According to r2SCAN + SOC, MnNi₆In (P4/mmm) has an orbital moments (spins along c, Mn) of 0.015 μB and an orbital moments (spins along a, Mn) of 0.014 μB.

At the r2SCAN + SOC level, RbGdF4 (P4/mmm) shows an orbital moments (spins along c, Gd) of 0.015 μB and an orbital moments (spins along [110], Gd) of 0.015 μB.

According to r2SCAN + SOC, Cu₃MnSe₄ (I4̄2m) has an orbital moments (spins along c, Mn) of 0.021 μB, an orbital moments (spins along c, Se) of 0.009 μB, an orbital moments (spins along a, Mn) of 0.021 μB and an orbital moments (spins along a, Se) of 0.008 μB.

At the r2SCAN + SOC level, Cu3Mn3Se8 (R-3m) shows an orbital moments (spins along c, Mn) of 0.023 μB and an orbital moments (spins along a, Mn) of 0.024 μB.

According to r2SCAN + SOC, YMn₄Fe₈ (I4/mmm) has an orbital moments (spins along c, Mn) of 0.012 μB and an orbital moments (spins along a, Mn) of 0.007 μB.

According to r2SCAN + SOC, β-chromium(II) diphosphate has an orbital moments (spins along [−0.79 0 1], Cr) of -0.034 μB and an orbital moments (spins along [0.59 0 1], Cr) of -0.011 μB.

At the r2SCAN + SOC level, CrFePd₁₄ (P4/mmm) shows an orbital moments (spins along c, Cr) of 0.027 μB, an orbital moments (spins along c, Fe) of 0.054 μB, an orbital moments (spins along a, Cr) of 0.032 μB and an orbital moments (spins along a, Fe) of 0.067 μB.

According to r2SCAN + SOC, Fe₄Zn (Fmmm) has an orbital moments (spins along c, Zn) of -0.001 μB and an orbital moments (spins along a, Zn) of -0.002 μB.